compound  symmetry  case  functional  remark  result  observed
Ga3Al4N7  C2/m  neutral missing gallium atom (site 2 of 2), 42-atom cell, μi = μi(pure element)  HSE06 hybrid DFT  doubtful: it includes the strain energy of another functional's geometry  formation energy E_f 6.36 eV  -
SrLaAuGe  F-43m  -  PET-OMat-S (machine-learned potential)  -  Hill shear modulus 23.90 GPa; Young's modulus (Voigt–Reuss–Hill average) 61.69 GPa; elastic tensor component C11 90.19 GPa; elastic tensor component C12 28.64 GPa; elastic tensor component C44 20.16 GPa; Poisson's ratio νH in the Hill approximation 0.291  -
(11-20)-oriented SrAuBi surface  P-6m2  7.2 Å slab  r2SCAN+D3(BJ)-ATM  -  average DOS within approximately ±0.2 eV of the Fermi level 0.276 states/eV per atom  -
double perovskite MgLa2GeO6  -  lanthanum-site barium, 1 out of 6  r2SCAN+D3(BJ)  -  total spin moment per cell 0.979 μB; largest single-site spin moment (m_max) 0.172 μB  -
(110)-oriented In2PSb surface  Amm2  6.4 Å slab  DFT (PBEsol)  -  average DOS within approximately ±0.2 eV of the Fermi level 0.407 states/eV per atom  -
VAu8  I4/mmm  -  SevenNet-0 (machine-learned potential)  not the ground state  atomic volume 17.6 Å³ per atom  -
(100)-oriented VIr5 surface  Cmmm  7.6 Å slab  r2SCAN+SOC  doubtful: it includes the strain energy of another functional's geometry  γ_surf 3.35 J/m^2  -
In3Ga3PAs5  Pm  indium-site tin (next to 2 As and 2 P), 1 out of 6  r2SCAN+SOC  doubtful: it includes the strain energy of another functional's geometry  ΔE_sub 1.35 eV  -
Ge6Si5C3  Cm  neutral antisite carbon on the germanium sublattice (site 3 of 6), 28-site supercell  DFT-LDA  -  average DOS within approximately ±0.4 eV of the Fermi level 0.076 states/eV per atom  -
Cs2TeI6  Fm-3m  -  r2SCANh  -  calculated largest gap near EF 2.104 eV; calculated occupied-unoccupied gap 2.104 eV  optical gap = 1.59 eV (approximate, UV-visible diffuse reflectance)
Cs2TlCl5  I4mm  (100) surface, 7.7 Å film  SOGGA  -  E_vac − E_VBM 7.11 eV  -
Sc3Ir3Ge2Si  P31m  neutral missing germanium atom, 27-atom cell, μi = μi(pure element)  PET-MAD-S 1.6 (machine-learned potential)  -  formation energy E_f 2.54 eV  -